Calculated properties

ordered In0.25Al0.75As [P-43m, no. 215], point defect Cr_i, ordered alloy by hybrid DFT (HSE06) -> d_min(Cr–As), q = +2 2.53 Å, d_min(Cr–As), q = +1 2.60 Å